## CsCaWReO8 (P3m1)
r2SCAN results
G: 10 GPa
Young modulus: 27 GPa

## ZnBe₄Se₅ (No. 160)
r²SCAN+rVV10 results
G: 48 GPa
Young modulus: 120 GPa

## Hg₃ZnS₄ (No. 121)
r2SCAN results
G: 19 GPa
Young modulus: 51 GPa

## Ba₂Ni₂Cu (No. 64)
r2SCAN results
G: 15 GPa
Young modulus: 39 GPa

## Ag₂Cr₃Hf₄Si₃O₂₄ (No. 5)
r2SCAN results
G: 37 GPa
Young modulus: 96 GPa

## In(TeO₃)F (No. 14)
r2SCAN results
G: 22 GPa
Young modulus: 55 GPa

## Sc2Mg6N (P-3m1)
r2SCAN results
G: 42 GPa
Young modulus: 100 GPa

## monoclinic NaNiO₂
r2SCAN results
G: 81 GPa
Young modulus: 202 GPa

## ZnPdO₃ (No. 12)
r²SCAN+rVV10 results
G: 51 GPa
Young modulus: 138 GPa

## YTa₂NbO₆ (No. 63)
PBEsol results
G: 114 GPa
Young modulus: 282 GPa

## MgTi₃N₄ (No. 139)
r2SCAN results
G: 206 GPa
Young modulus: 492 GPa

## Al₂SnSi₂O₈ (No. 15)
r2SCAN results
G: 29 GPa
Young modulus: 78 GPa